Calculated properties

CdSnPAs [I212121], -2% biaxial strain in the (100) plane by DFT-PBEsol → energy relative to the unstrained cell 5.135 meV/atom, mean in-plane stress, positive in tension -1.583 GPa
monoclinic In4AsPSb2 [Cm], shear strain of +1.2% between the [010] and [100] directions by r²SCAN+SOC → energy relative to the unstrained cell 0.279 meV/atom, shear stress 0.241 GPa
rhombohedral InAlN2 [R3m], ε_biax = -1.6% in the (10-10) plane by DFT-PBEsol → energy relative to the unstrained cell 6.764 meV/atom, mean in-plane stress, positive in tension -5.149 GPa
tetragonal Zn4SeS2Te [I-4], ε_biax = +2% in the (100) plane by DFT-PBEsol → energy relative to the unstrained cell 4.298 meV/atom, mean in-plane stress, positive in tension 1.539 GPa
orthorhombic CsRb2MgBr5 [Immm], ε_biax = +1.5% in the (100) plane by r²SCAN+D3(BJ) → energy relative to the unstrained cell 1.986 meV/atom, mean in-plane stress, positive in tension 0.561 GPa
gray Se, ε_biax = +1.5% in the (0001) plane by rev-vdW-DF2 → energy relative to the unstrained cell 0.786 meV/atom, mean in-plane stress, positive in tension 0.401 GPa
LuBrI2 [P21/m], -0.75% biaxial strain in the (010) plane by r²SCAN+D3(BJ) → energy relative to the unstrained cell 0.265 meV/atom, mean in-plane stress, positive in tension -0.158 GPa
rhombohedral MgHfN2 [R-3m], -0.5% [0001] uniaxial strain by OFR2 → energy relative to the unstrained cell 0.344 meV/atom, uniaxial stress, positive in tension -1.815 GPa
hexagonal HgO, ε_biax = +1.5% in the (11-20) plane by BLYP+D3 → energy relative to the unstrained cell 2.738 meV/atom, mean in-plane stress, positive in tension 1.709 GPa
orthorhombic Sc2S2Te [Immm], ε_biax = +3% in the (100) plane by DFT-r2SCAN → energy relative to the unstrained cell 16.45 meV/atom, mean in-plane stress, positive in tension 3.296 GPa
YbCo2 [Fd-3m], +2% biaxial strain in the (001) plane by DFT (LDA) (remark: doubtful) → energy relative to the unstrained cell 3.700 meV/atom, mean in-plane stress, positive in tension 2.371 GPa
SrNiSi [P4/nmm], -1% biaxial strain in the (001) plane by CHGNet 0.3.0 (machine-learned potential) (remark: doubtful: it relaxed to a cell whose proportions differ from the given one's by over 8%) → energy relative to the unstrained cell 0.694 meV/atom, mean in-plane stress, positive in tension -0.517 GPa
tetragonal CsRbGeCl4 [I4mm], -1% [110] uniaxial strain by TPSSh → energy relative to the unstrained cell 0.527 meV/atom, uniaxial stress, positive in tension -0.220 GPa
tetragonal CdAs2 [I4122], -3% (001) biaxial strain, out-of-plane dimension fixed by DFT (LDA) → energy relative to the unstrained cell 14.31 meV/atom, mean in-plane stress, positive in tension -3.400 GPa
2H-BaNiO3 [P63/mmc], +1% biaxial strain in the (0001) plane by DFT-r2SCAN → energy relative to the unstrained cell 1.818 meV/atom, mean in-plane stress, positive in tension 2.159 GPa
rhombohedral SrAg2PbCl6 [R-3], +0.75% [1-100] uniaxial strain by DFT-PBEsol → energy relative to the unstrained cell 0.081 meV/atom, uniaxial stress, positive in tension 0.122 GPa
infinite-layer SrCuO2 [P4/mmm], shear strain of +6.75% between the [110] and [001] directions by PET-OMAD-S (machine-learned potential) → energy relative to the unstrained cell 9.081 meV/atom, shear stress 3.406 GPa
trigonal In5AlAs3Bi3 [P3m1], -1% [11-20] uniaxial strain by DFT-PBEsol → energy relative to the unstrained cell 0.412 meV/atom, uniaxial stress, positive in tension -0.492 GPa
Be2Zn3Se4Te [R3m], -1% biaxial strain in the (11-20) plane by DFT-PBEsol → energy relative to the unstrained cell 1.775 meV/atom, mean in-plane stress, positive in tension -1.350 GPa
orthorhombic Ta7Mo [Cmmm], ε_biax = -1.6% in the (010) plane by PET-OMat-S (machine-learned potential) → energy relative to the unstrained cell 5.673 meV/atom, mean in-plane stress, positive in tension -3.256 GPa
B3 BeTe, +1% [001] uniaxial strain by DFT-r2SCAN → energy relative to the unstrained cell 0.563 meV/atom, uniaxial stress, positive in tension 0.809 GPa
β-TiCu3, -1.5% [100] uniaxial strain by PET-OMAD-S (machine-learned potential) → energy relative to the unstrained cell 2.000 meV/atom, uniaxial stress, positive in tension -3.406 GPa
wurtzite ZnO [P63mc], -0.75% biaxial strain in the (10-10) plane by DFT-PBEsol → energy relative to the unstrained cell 0.757 meV/atom, mean in-plane stress, positive in tension -1.366 GPa
tetragonal Cs2SeCl4Br2 [I4/mmm], ε_biax = -1.5% in the (001) plane by DFT-PBEsol → energy relative to the unstrained cell 0.909 meV/atom, mean in-plane stress, positive in tension -0.321 GPa